binary-encounter-Bethe (BEB) theory on G0W0 levels//ωB97X-D3(BJ) predicts that gaseous SnCl(NH2) (name: amidochlorotin) (remark: not checked against measurements) has an electron energy at the ionization cross section maximum of 62 eV.

r2SCAN predicts that the 17 O atoms (those within 4 Å of the defect) at an O vacancy with one H 2.4 Å away (charge -1; as H on metal; the missing O was bonded to 1 In, 1 Ga and 2 Zn; the metals nearest to the vacant site are Zn at 1.5 Å, Zn at 1.6 Å, In at 2.0 Å, Ga at 3.0 Å and Ga at 3.6 Å) in amorphous In-Ga-Zn oxide (In:Ga:Zn = 1:1:2) (remark: not checked against measurements; a learned potential made the glass; it may ionize in a larger cell; metals trap two of the electrons, and in HSE06 such forms are almost never as stable as charge +1; includes a lasting rearrangement of the glass; without the cell's charged background, about 0.2 eV higher per unit of positive charge) has an average initial-state O 1s core-level binding energy shift relative to the same atoms in the defect-free structure of -0.02 eV.

r²SCAN+rVV10//rev-vdW-DF2 gives SiH3Cl* dissociation to SiH2Cl* + H* over Si-precovered, Si-terminated tetragonal WSi2(112) (9.6 adatoms/nm²) (periodic surface cell of 1.24 square nanometres) (remark: the same calculation in rev-vdW-DF2 missed its lab check on clean surfaces' barriers; the surface itself rearranges) a forward activation barrier from the adsorbed reactant of 0.37 eV, an Ea of the reverse step, with the products adsorbed apart as the reference of 1.45 eV and a transition-state energy referenced to the vapour-phase reactant of -0.21 eV.

r²SCAN+rVV10 gives the etch step (*Ge)GeH3 + *Ge-H → *Ge + *Ge + GeH4(g) (GeH4 leaving, with a neighbour's H; once the site has reacted with 2 H2) on Ge(111), with one H on each top Ge atom (1.25 nm² cell) a Ge-H distance at the transition state (a bond that the reaction forms) of 1.62 Å, a germanium–hydrogen separation in the transition state for the bond that breaks of 1.93 angstrom and a TS bond distance of the Ge–Ge bond cleaved in the reaction of 3.28 angstrom.

RPBE on r²SCAN geometries gives vacancy-mediated Zn diffusion in tantalum nitride (space group P-6m2) (substitutional on the N site, paired with V_N) (remark: the same calculation in r2SCAN missed its lab check; may not be converged with the cell's size) an activation energy of diffusion at a fixed vacancy concentration of 2.45 eV.

r²SCAN+rVV10 predicts that one Kr atom in a-MgSiO3 (at one cell's bottleneck, in a ring of 2 Mg, 3 Si and 5 O atoms, centred 1.69 Å from the nearest atom of the undisturbed glass, closest contact Kr to O 2.57 Å, at the transition state) (remark: a learned potential made the glass; bonds of the glass change; counted from a lower form of the glass) has a QTAIM charge of Kr of -0.02 e, a maximum host-atom displacement of 0.98 angstrom and a deformation energy of the glass of 1.79 eV.

PBEsol predicts that the band of the O-H stretch of weakly hydrogen-bonded OH bonded to Ga and In (one mode per cell) at the reacting site before the step O-Si(SiCl3)Cl2* + H2O → O-Si(SiCl3)Cl(OH)* + HCl (earlier: Si2Cl6 binds at O-H and loses Cl as HCl; SiCl3 = trichlorosilyl) on amorphous InGaZnO4 surface with 6.9 OH groups per nm² (slab model with a cell area of 1.2 nm²) (remark: one small patch, and a learned potential made the glass) has a ⟨d⟩ of the stretching bonds of 0.982 angstrom.

one-shot HSE06 on r²SCAN+rVV10 orbitals and geometries gives a free-standing (100) film of 6 cation layers cut from rutile (P42/mnm) SnO2 (2×1 cell, with 1 × (O added as a peroxide) on each face per 30 Å² cell) (remark: not checked against measurements; the k-mesh can miss a band edge) an electron affinity from the bulk CBM, averaged over both surfaces of 7.14 eV.

HSE06 gives a Zn substitutional on Ga next to a Si substitutional on As in zincblende gallium arsenide (charge -1, spin 1/2, about C3v symmetry, nucleus: Ga with 1 Si at 2.38 Å and 3 As at 2.46 to 2.49 Å, 2.38 Å from the atom with the most spin, mean of 3 alike) (remark: the isotropic part lacks core polarization) a principal value of A(⁶⁹Ga) closest to zero of -7.62 MHz, a ⁶⁹Ga principal hyperfine coupling constant (second largest in magnitude) of -18.1 MHz and a ⁶⁹Ga A-tensor eigenvalue of largest magnitude of -21.6 MHz.

LAK on r²SCAN geometries gives an O atom (bonded to 1 In and 2 Ga; 2.29 Å from the defect) at interstitial H (charge -1; as a hydroxyl; nearest metals Ga at 2.4 Å, Ga at 2.7 Å, In at 2.7 Å, Ga at 2.8 Å and In at 3.2 Å) in a-InGaO (In:Ga = 1:5) (remark: such values missed their lab check; a learned potential made the glass; it may ionize in a larger cell; metals trap two of the electrons, and in HSE06 such forms are almost never as stable as charge +1) a ¹⁷O quadrupole coupling constant (C_Q) of 4.31 MHz.

r2SCAN predicts that a Ga atom (neighbours O at 1.81, 1.84, 1.84 and 1.94 Å; nearest metal Ga at 2.71 Å; 2.72 Å from the defect) at an O vacancy (charge +2; the missing O was bonded to 2 Ga and 1 Zn; nearest metals Zn at 2.2 Å, In at 2.5 Å, Ga at 2.7 Å, Ga at 3.0 Å and Zn at 3.2 Å) in amorphous mixed oxide of indium, gallium and zinc in the atomic proportions 2:3:1 (remark: not checked against measurements; a learned potential made the glass; without the cell's charged background, about 0.2 eV higher per unit of positive charge; with the core hole its sign may differ) has a Ga 1s binding energy shift in the initial-state approximation, relative to the Ga mean in the pristine film of 0.47 eV and a ΔEB(Ga 1s, initial state) with respect to the same site in the defect-free cell of 0.34 eV.

PBE0-D3(BJ) on r²SCAN+rVV10 geometries gives the reaction Si-N + H2 → Si-H + H-N of one molecule with one Si-N bond in a-Si4O5N2 (one representative bond, length 1.73 Å, reacting Si center with 2 O and 2 N neighbors, departing N with 3 Si at 131° and 131° relative to the bond) (remark: a learned potential made the glass) a calculated E_LUMO − E_HOMO at Γ for the starting cell without the molecule of 6.07 eV and a calculated Eg(Γ) of the cell in the reactant complex of 6.14 eV.